Computed values

HSE06 (relaxed in HSE06) predicts that the O-site N dopant in a-InGaZnO4 (3 K/ps quench) (on O site, pre-defect bond distances 1.97 Å to Zn and 2.10/2.27/2.45 Å to In) (remark: a learned potential made the glass; not checked against measurements, and a related check on crystals missed; one site in one model) has a (1+/0) defect level below the bottom of the conduction band of 0.90 eV, a (0/1−) defect level below the bottom of the conduction band of 0.77 eV, a (1+/1−) defect level above the top of the valence band of 1.76 eV, a (1+/0) defect level above the top of the valence band of 1.70 eV and a (0/1−) defect level above the top of the valence band of 1.83 eV.